Calculated properties

Crystal  Case  Method  Remark  Result
Zn_Hf near the a-HfO2/a-InGa3Zn2O8 interface  z = 0.1 Å into a-InGa3Zn2O8 (z = 0 at interface 1), bonding neighbors: 6 O  hybrid DFT (HSE06)  one site in one model; the glass itself may hold the carrier; includes a wider rearrangement of the stack; involves a charge at which the stack's own anions bond to each other; not converged with the cell's size; this method missed its lab check  E(+2/+1) − EV, with EV of amorphous InGa3Zn2O8 0.29 eV; trap depth below the conduction band of amorphous InGa3Zn2O8, +2/+1 transition 2.57 eV; E(+2/+1) − EV, with EV of amorphous HfO2 -0.27 eV; trap depth below the conduction band of amorphous HfO2, +2/+1 transition 5.82 eV
oxygen-vacancy–nitrogen complex near the interface of an amorphous Al2O3 film on amorphous InGa3Zn2O8  0.7 angstroms inside the Al2O3 (amorphous) from interface 1  HISS  one site in one model; includes a wider rearrangement of the stack; an unsure charge correction; the same calculation in HSE06 missed its lab check  E(+4/+1) − EV, with EV of amorphous InGa3Zn2O8 2.01 eV